Computed values

formula & space group & system & method & remark & transition level above valence band (0/-1) [eV] \\
\hline
rhombohedral lanthanum aluminium oxide & R$\bar{3}$c & Ca substitutional on La, lowest formation energy configuration for each q & HSEsol & not checked against measurements & 0.24 \\